crystal & system & functional & remark & result \\
\hline
bare Rh(111) substrate & ordered monolayer of C6H6O (R-OH → RO* + ½ H2, R = phenyl), Γ = 3.22 molecules nm⁻², 1/cell & r2SCAN+rVV10 on rev-vdW-DF2 geometries & not checked against measurements & ΔE$_{rxn}$ per molecule (vs uncoated surface + gas, negative if favourable) -0.99 eV; bare-substrate work function 5.25 eV \\
bare Al(111) & ordered monolayer of the sulfonic acid C10H5F17O3S (R-SO3H → RSO3* + ½ H2, R = 1H,1H,2H,2H-perfluorodecyl), 3.63 molecules per nm², 1 per cell & BEEF-vdW on rev-vdW-DF2 geometries & not checked against measurements; a thicker slab binds a little more weakly & ΔE$_{rxn}$ per molecule (vs uncoated surface + gas, negative if favourable) -2.86 eV \\
bare Ta(110) & ordered monolayer of the phosphonic acid C10H6F17O3P (R-PO(OH)2 → RPO3* + H2, R = 1H,1H,2H,2H-perfluorodecyl), 2.61 molecules per nm², 1 per cell & BEEF-vdW on rev-vdW-DF2 geometries & not checked against measurements & ΔE$_{rxn}$ per molecule (vs uncoated surface + gas, negative if favourable) -4.33 eV; bare-substrate work function 5.01 eV \\
pristine (10-10) face of AlN & ordered monolayer of the phosphonic acid C12H24F3O3P (R-PO(OH)2 → RPO3H* + H*, R = 12,12,12-trifluorododecyl, H* on a surface anion), Γ = 2.59 molecules nm⁻², 2/cell & r2SCAN+rVV10 on rev-vdW-DF2 geometries & not checked against measurements; protons moved, so the layer isn't quite the equation's product & ΔE$_{rxn}$ per molecule (vs uncoated surface + gas, negative if favourable) -7.66 eV \\
bare Pt(111) substrate & ordered monolayer of the phosphonic acid C12H11O3P (R-PO(OH)2 → RPO3H* + ½ H2, R = biphenyl-4-yl), Γ = 4.28 molecules nm⁻², 2/cell & r2SCAN+rVV10 on rev-vdW-DF2 geometries & not checked against measurements & ΔE$_{rxn}$ per molecule (vs uncoated surface + gas, negative if favourable) -1.73 eV; bare-substrate work function 5.84 eV \\
bare Cu(100) substrate & ordered monolayer of the carboxylic acid C13H10O2 (R-COOH → RCOO* + ½ H2, R = biphenyl-4-yl), Γ = 5.26 molecules nm⁻², 2/cell & r2SCAN+rVV10 on rev-vdW-DF2 geometries & not checked against measurements & ΔE$_{rxn}$ per molecule (vs uncoated surface + gas, negative if favourable) -1.85 eV; bare-substrate work function 4.66 eV \\
bare RuAl(110) & ordered monolayer of the phosphonic acid C7H9O3P (R-PO(OH)2 → RPO3H* + ½ H2, R = benzyl), 3.99 molecules per nm², 2 per cell & rev-vdW-DF2 & not checked against measurements; r2SCAN+rVV10's magnetism here may be an artefact & ΔE$_{rxn}$ per molecule (vs uncoated surface + gas, negative if favourable) -2.31 eV; monolayer formation energy per unit area from the uncoated surface and the gas (negative if favourable) -9.2 eV/nm²; bare-substrate work function 4.95 eV \\
bare Ag(111) substrate & ordered monolayer of the sulfonic acid C4H10O3S (R-SO3H → RSO3* + ½ H2, R = butyl), Γ = 4.63 molecules nm⁻², 1/cell & rev-vdW-DF2 & not checked against measurements & ΔE$_{rxn}$ per molecule (vs uncoated surface + gas, negative if favourable) -1.05 eV; monolayer formation energy per unit area from the uncoated surface and the gas (negative if favourable) -4.9 eV/nm²; bare-substrate work function 4.77 eV \\